First-principles data

## Sb2Se2Te in R3m, -2.4% uniaxial strain along [1-100]
r2SCAN+D3(BJ) results
lowest zone-center optical phonon frequency (negative if imaginary): 45.19 1/cm

## hexagonal CdAgBi in P6₃mc
r²SCAN results
lowest zone-center optical phonon frequency (negative if imaginary): 35.16 1/cm

## tetragonal GeMo₂SiSb₂ in P4̄m2
PET-OMat-S (machine-learned potential) results
lowest zone-center optical phonon frequency (negative if imaginary): 115.7 1/cm

## SrPdCuZn in R3m
PET-OMAD-S (machine-learned potential) results
lowest zone-center optical phonon frequency (negative if imaginary): 65.70 1/cm

## BeTe in P42/mnm, at 2 GPa
r²SCAN results
lowest zone-center optical phonon frequency (negative if imaginary): 12.06 1/cm
directionally averaged lattice thermal conductivity κ_L at 300 K: 27.77 W m-1 K-1
300 K lattice thermal conductivity (LTC) transverse to the c axis: 21.85 W m-1 K-1
c-axis κ_lat at 300 K: 39.62 W m-1 K-1
mean κ_lat of the monoisotopic crystal at T = 300 K: 33.38 W m-1 K-1

## orthorhombic Ba₃Ti₂O₇ in Fmm2, -2.25% [010] uniaxial strain
PBEsol results
lowest zone-center optical phonon frequency (negative if imaginary): 78.18 1/cm
mean high-frequency relative permittivity: 5.398
long-wavelength index of refraction (isotropic average): 2.323

## hexagonal BaNi₃Ga₂ in P6/mmm
r²SCAN results
lowest zone-center optical phonon frequency (negative if imaginary): 22.81 1/cm
phonon-induced electrical resistivity parallel to the basal plane at 300 K: 48.46 μΩ cm
300 K lattice-scattering resistivity along c: 9.728 μΩ cm
λ_ep: 0.268
mean free path of electrons at 300 K: 9.155 nm

## LN-type ZnSnO₃, +1.5% [0001] uniaxial strain
PBEsol results
lowest zone-center optical phonon frequency (negative if imaginary): 105.5 1/cm

## trigonal ZnHgSeTe in P3m1
PBEsol results
lowest zone-center optical phonon frequency (negative if imaginary): 20.70 1/cm

## cubic Cu₄InSn in F4̄3m
PET-MAD-S 1.6 (machine-learned potential) results
lowest zone-center optical phonon frequency (negative if imaginary): 45.35 1/cm

## tetragonal KInS₂ in I4̄m2
PET-OMat-S+D3(BJ) (machine-learned potential) results
lowest zone-center optical phonon frequency (negative if imaginary): 76.91 1/cm

## monoclinic Sb₂S₃ in P2₁/c, -1.6% biaxial strain parallel to (010)
r2SCAN+D3(BJ) results
lowest zone-center optical phonon frequency (negative if imaginary): 28.01 1/cm